DFT results

Formula & Space group & System & Theory & Remark & Result \\
\hline
NaLiB2F8 & Amm2 & - & DFT (LDA) & - & theoretical band-gap energy 7.83 eV \\
trigonal ordered GaTe0.25Se0.25S0.5 & P3m1 & - & r²SCAN+rVV10 & - & conduction-band effective mass 0.16 m_e \\
BaPbSn$_{2}$O$_{6}$ & No. 38 & (001)-plane biaxial strain: +1% & DFT-PBE & - & lattice parameter along the a axis 8.405 Å; unit-cell edge length b 5.944 Å; lattice parameter c 5.889 Å; mass density 7.653 g/cc; mean NN distance 2.197 Å; shortest Ba nearest-neighbour distance 2.898 Å \\
CuPt-ordered InAlP$_{2}$ & No. 160 & - & PBEsol+SOC & doubtful: it includes the strain energy of another functional's geometry & energy per atom referenced to the P3m1-ordered phase with 17% unlike pairs -3.898 meV atom⁻¹ \\